Computed values

With PBEsol on r2SCAN geometries, we obtain for a substitutional Ni impurity at the Ru site (NiRu) in TiRu [Pm-3m] (rich limits set by the pure elements or spontaneous vacancies, ignoring other compounds) (remark: not checked against measurements) a solution energy (Ru-rich, Ni from bulk Ni) of 1.06 eV and a solution energy (Ti-rich, Ni from bulk Ni) of -0.45 eV.
With PBEsol on r2SCAN geometries, we obtain for Ta on Al's site in Mo3Al [Pm-3n] (rich limits set by the pure elements or spontaneous vacancies, ignoring other compounds) (remark: not checked against measurements) a solution energy (Mo-rich, Ta from bulk Ta) of 0.43 eV and a solution energy (Al-rich, Ta from bulk Ta) of 1.38 eV.